Computed values

1. tricarbonyl(1,3-cyclohexadiene)ruthenium adsorbed on α-cristobalite SiO2(101) with 2.4 OSiMe3 and 2.4 OH per nm², adsorbed without dissociation, 0.61/nm²: HSE06-D3//r²SCAN+rVV10 (remark: not checked against measurements; distant slab atoms move, so it may depend on the cell's size; one of several forms of this termination) adsorption energy (negative if bound) -0.60 eV
2. NH3 adsorbed on bare GaP(110), coverage 0.80 per nm², intact: RPBE-D3//r²SCAN+rVV10 (remark: the same calculation in r2SCAN+rVV10 missed its lab check) adsorption energy (negative if bound) -1.20 eV